Computed values

We ran RPBE on r²SCAN geometries on Fe incorporated on the Al sublattice in cubic nickel monoaluminide (No. 221) (chemical-potential range limited by precipitation of the pure elements or by vacancies forming spontaneously, without other compounds as competing phases) (remark: not checked against measurements) and found that its E_sol(Fe), Ni-rich, μ_Fe = E_bulk(Fe) is 0.08 eV and its E_sol(Fe), Al-rich, μ_Fe = E_bulk(Fe) is 1.12 eV. When Co incorporated on the C sublattice in cubic tantalum carbide (No. 225) (chemical-potential range limited by precipitation of the pure elements or by vacancies forming spontaneously, without other compounds as competing phases) is calculated with optB86b-vdW on r²SCAN geometries (remark: not checked against measurements), the E_sol(Co), Ta-rich, μ_Co = E_bulk(Co) is 2.19 eV and the E_sol(Co), C-rich, μ_Co = E_bulk(Co) is 2.79 eV. We ran RPBE on r²SCAN geometries on Ag on Mo's site in MoSi2 (I4/mmm) (rich limits set by the pure elements or spontaneous vacancies, ignoring other compounds) (remark: not checked against measurements; may not be converged with the cell's size) and found that its E_sol(Ag), Mo-rich, μ_Ag = E_bulk(Ag) is 4.05 eV and its E_sol(Ag), Si-rich, μ_Ag = E_bulk(Ag) is 2.67 eV. We ran HSE06 on r²SCAN geometries on an additional copper atom in the amorphous ZrO2 matrix (q = +2, midgap Fermi level, mean over the most stable site in each supercell) (remark: not checked against measurements; a learned potential made the glass) and found that its insertion energy relative to an isolated Cu atom is -3.03 eV. When Sn incorporated on the Ti sublattice in tetragonal titanium trialuminide (No. 139) (chemical-potential range limited by precipitation of the pure elements or by vacancies forming spontaneously, without other compounds as competing phases) is calculated with optB86b-vdW on r²SCAN geometries (remark: not checked against measurements), the E_sol(Sn), Ti-rich, μ_Sn = E_bulk(Sn) is 3.09 eV and the E_sol(Sn), Al-rich, μ_Sn = E_bulk(Sn) is 1.48 eV. We ran r²SCAN on r²SCAN+rVV10 geometries on one H2 molecule in amorphous Si-O-C network in which 9% of the atoms are C and none are H (model stoichiometry Si42C10O64) (lowest-energy site in one cell, centered 2.92 Å from the nearest atom of the pristine glass, shortest contact H–O 2.63 Å) (remark: not checked against measurements; the glass is a bond-switching model) and found that its incorporation energy E_inc (free-gas reference, negative means bound) is -0.03 eV. We ran DFT-r2SCAN on an interstitial Ru atom in cubic tungsten (No. 223) (remark: not checked against measurements) and found that its solution energy of Ru relative to bulk Ru is 6.90 eV. When Li incorporated on the Si sublattice in hexagonal tantalum disilicide (No. 180) (chemical-potential range limited by precipitation of the pure elements or by vacancies forming spontaneously, without other compounds as competing phases) is calculated with DFT-r2SCAN (remark: not checked against measurements), the E_sol(Li), Ta-rich, μ_Li = E_bulk(Li) is 0.13 eV and the E_sol(Li), Si-rich, μ_Li = E_bulk(Li) is 0.82 eV. When Zn on Cu's site in CuAl2 (I4/mcm) (rich limits set by the pure elements or spontaneous vacancies, ignoring other compounds) is calculated with PBEsol on r²SCAN geometries (remark: not checked against measurements), the E_sol(Zn), Cu-rich, μ_Zn = E_bulk(Zn) is 0.57 eV and the E_sol(Zn), Al-rich, μ_Zn = E_bulk(Zn) is 0.05 eV. We ran optB86b-vdW on r²SCAN geometries on Zn incorporated on the N sublattice in cubic tungsten mononitride (No. 221) (remark: not checked against measurements) and found that its Zn impurity formation energy, referenced to bulk Zn and N2 is 3.49 eV. We ran DFT-r2SCAN on Mg incorporated on the Co sublattice in cubic cobalt disilicide (No. 225) (remark: not checked against measurements) and found that its defect formation energy of dissolved Mg, chemical potentials fixed by bulk Mg and bulk Co is 3.60 eV. We ran r²SCAN+rVV10 on r²SCAN geometries on an additional indium atom in the amorphous Si4O5N2 matrix (q = +1, midgap Fermi level, mean over the most stable site in each supercell) (remark: not checked against measurements; a learned potential made the glass) and found that its solution energy referenced to bulk In is 0.42 eV and its insertion energy relative to an isolated In atom is -2.22 eV. We ran RPBE on rescaled r²SCAN geometries on C bound to the Al vacancy in cubic rhodium aluminide (No. 221) (C coordinated by 1 Al and 4 Rh, vacancy formation energy included, C from CH4 releasing H2, removed Al referenced to elemental Al) (remark: not checked against measurements) and found that its dissolution energy neglecting zero-point vibrations is 6.89 eV and its zero-point-corrected dissolution energy (zero-point term from r²SCAN) is 6.34 eV. When Ta incorporated on the Si sublattice in tetragonal tungsten disilicide (No. 139) is calculated with DFT-r2SCAN (remark: not checked against measurements; may not be converged with the cell's size), the defect formation energy of dissolved Ta, chemical potentials fixed by bulk Ta and bulk Si is 2.58 eV. When one CO molecule in amorphous SiOCN (hydrogen content 11 at.%, cell composition Si40O40N18C10H14) (lowest-energy site in one cell, centered 3.09 Å from the nearest atom of the pristine glass, shortest contact C–H 2.60 Å) is calculated with r²SCAN on r²SCAN+rVV10 geometries (remark: not checked against measurements; the glass is a bond-switching model; for the intact gas, which may also react with the glass), the incorporation energy E_inc (free-gas reference, negative means bound) is -0.06 eV. When an extra Li atom in amorphous SiO2 of ordinary density, built by bond switching (charge +1, Fermi level at mid-gap, mean over cells' lowest sites) is calculated with DD-PBE0 on r²SCAN geometries (remark: not checked against measurements; the glass is a bond-switching model), the insertion energy relative to an isolated Li atom is -3.90 eV. We ran r²SCAN+rVV10 on one H2O molecule in hydrogenated amorphous carbon (a-C:H, 36 at.% H, C96H54 cell) (min.-energy site, 1 cell, d(center–nearest atom) = 2.59 Å in pristine glass, min. contact d(H···H) = 2.25 Å) (remark: not checked against measurements; the glass is a bond-switching model; for the intact gas, which may also react with the glass) and found that its incorporation energy E_inc (free-gas reference, negative means bound) is -0.55 eV and its zero-point energy (ZPE) contribution to the energy of solution is 0.05 eV. When one Cl2 molecule in densified vitreous SiO2 (lowest-energy site in one cell, centered 2.48 Å from the nearest atom of the pristine glass, shortest contact Cl–O 2.61 Å) is calculated with r²SCAN on r²SCAN+rVV10 geometries (remark: not checked against measurements; the glass is a bond-switching model; for the intact gas, which may also react with the glass), the incorporation energy E_inc (free-gas reference, negative means bound) is 0.84 eV. We ran PBEsol on rescaled r²SCAN geometries on B bound to the Si vacancy in orthorhombic titanium disilicide (No. 70) (B coordinated by 3 Si and 3 Ti, vacancy formation energy included, B from B2H6 releasing H2, removed Si referenced to elemental Si) (remark: not checked against measurements) and found that its dissolution energy neglecting zero-point vibrations is 2.25 eV and its zero-point-corrected dissolution energy (zero-point term from r²SCAN) is 1.90 eV. We ran r²SCAN+rVV10 on one H2O molecule in vitreous AlN (lowest-energy site in one cell, centered 1.83 Å from the nearest atom of the pristine glass, shortest contact H–N 1.36 Å) (remark: not checked against measurements; a learned potential made the glass; bonds of the glass change; for the intact gas, which may also react with the glass) and found that its incorporation energy E_inc (free-gas reference, negative means bound) is 2.88 eV and its zero-point energy (ZPE) contribution to the energy of solution is 0.13 eV. We ran RPBE on r²SCAN geometries on Si on a lattice site in hexagonal rhenium (No. 194) (remark: not checked against measurements) and found that its solution energy of Si relative to bulk Si is 0.02 eV. When one NO molecule in hydrogenated amorphous SiC with 42 atomic percent hydrogen (simulated as Si40C44H60) (lowest-energy site in one cell, centered 2.39 Å from the nearest atom of the pristine glass, shortest contact O–H 2.42 Å) is calculated with rev-vdW-DF2 on r²SCAN+rVV10 geometries (remark: not checked against measurements; the glass is a bond-switching model; the search can miss sites where the gas takes an electron or reacts), the incorporation energy E_inc (free-gas reference, negative means bound) is -0.19 eV. When an extra In atom in amorphous SiO2 of low density (charge 0, mean over cells' lowest sites) is calculated with PBEsol on r²SCAN geometries (remark: not checked against measurements; the glass is a bond-switching model), the solution energy referenced to bulk In is 2.44 eV and the insertion energy relative to an isolated In atom is -0.29 eV. When C bound to the Au vacancy in cubic purple plague (No. 225) (C coordinated by 6 Al, vacancy formation energy included, C from CH4 releasing H2, removed Au referenced to elemental Au) is calculated with RPBE on rescaled r²SCAN geometries (remark: not checked against measurements), the dissolution energy neglecting zero-point vibrations is 5.03 eV and the zero-point-corrected dissolution energy (zero-point term from r²SCAN) is 4.43 eV. We ran DFT-r2SCAN on an interstitial O atom in tetragonal dititanium nitride (No. 136) (O incorporated from H2O with loss of H2, at its preferred site coordinated to 6 Ti and 2 N) (remark: not checked against measurements) and found that its dissolution energy neglecting zero-point vibrations is -1.82 eV and its E_sol (with ZPE) is -2.05 eV. When an additional molybdenum atom in the amorphous Ta2O5 matrix (q = +5, midgap Fermi level, mean over the most stable site in each supercell) is calculated with DFT-r2SCAN (remark: not checked against measurements; a learned potential made the glass), the solution energy referenced to bulk Mo is -1.95 eV and the insertion energy relative to an isolated Mo atom is -7.57 eV. We ran HSE06 on r²SCAN geometries on an additional ruthenium atom in the amorphous Zn2SiO4 matrix (q = +4, midgap Fermi level, mean over the most stable site in each supercell) (remark: not checked against measurements; a learned potential made the glass) and found that its insertion energy relative to an isolated Ru atom is -3.12 eV. When Li on W's site in WC (P-6m2) (rich limits set by the pure elements or spontaneous vacancies, ignoring other compounds) is calculated with DFT-r2SCAN (remark: not checked against measurements), the E_sol(Li), W-rich, μ_Li = E_bulk(Li) is 4.27 eV and the E_sol(Li), C-rich, μ_Li = E_bulk(Li) is 3.81 eV. We ran PBEsol on rescaled r²SCAN geometries on interstitial F in TiSi (Pnma) (most stable site, F next to 4 Ti and 4 Si, F taken from HF with release of H2) (remark: not checked against measurements) and found that its dissolution energy neglecting zero-point vibrations is 2.38 eV and its zero-point-corrected dissolution energy (zero-point term from r²SCAN) is 2.33 eV. When one CO2 molecule in amorphous organosilicate dielectric (SiCOH) averaging 0.33 methyl groups per silicon atom (simulated as Si30C10O55H30) (lowest-energy site in one cell, centered 2.47 Å from the nearest atom of the pristine glass, shortest contact C–H 2.62 Å) is calculated with rev-vdW-DF2 on r²SCAN+rVV10 geometries (remark: not checked against measurements; the glass is a bond-switching model), the incorporation energy E_inc (free-gas reference, negative means bound) is -0.32 eV. We ran r²SCAN+rVV10 on r²SCAN geometries on an additional potassium atom in the amorphous Nb2O5 matrix (q = +1, midgap Fermi level, mean over the most stable site in each supercell) (remark: not checked against measurements; a learned potential made the glass) and found that its solution energy referenced to bulk K is -4.03 eV and its insertion energy relative to an isolated K atom is -4.95 eV. We ran DFT-r2SCAN on Ag on a lattice site in hexagonal titanium (No. 194) (remark: not checked against measurements) and found that its solution energy of Ag relative to bulk Ag is 0.33 eV.